Calculated properties

compound  symmetry  case  theory  remark  result
MoN2W  Pmc21, no. 26  neutral vacancy on the nitrogen sublattice (next to 2 Mo and 4 W), 32-atom host supercell, chemical potentials taken from the elemental phases  SevenNet-0 (machine-learned potential)  -  formation energy E_f 1.73 eV
Ga4SSeTe2  -  two-dimensional crystal  DFT (PBEsol)  doubtful  VBM depth below vacuum 4.90 eV